Simulation summary

Q: What does r²SCAN on HSE06 geometries give for Ru at an interstitial site in diamond cubic Si (charge 0, spin 1, about Td symmetry, nucleus: Si with 4 Si at 2.35 to 2.36 Å, 5.93 Å from the atom with the most spin, mean of 12 alike)?
A: The net spin on the atom (in its Voronoi cell) is 0.006 electrons.

Task: estimate the r²SCAN on HSE06 geometries result for a Si interstitial in 3C-SiC (3C polytype, charge +1, spin 1/2, about Cs symmetry, nucleus: C with 4 Si at 1.85 to 1.90 Å, 4.25 Å from the atom with the most spin, mean of 2 alike) (remark: this charge is never the stable one; the state is in doubt).
Answer: net spin on the atom (in its Voronoi cell) 0.022 electrons

Task: estimate the HSE result for a N-for-O substitution next to a Si-for-Hf substitution in monoclinic HfO$_{2}$ (space group P2$_{1}$/c) (charge 0, spin 1/2, on the O site with 4 Hf at a mean 2.20 Å, about C1 symmetry, nucleus: Hf with 6 O at 2.03 to 2.23 Å and 1 N at 2.44 Å, 2.44 Å from the atom with the most spin) (remark: this charge is never the stable one).
Answer: net spin on the atom (in its Voronoi cell) 0.004 electrons and net p spin on the atom (in its PAW sphere) 0.001 electrons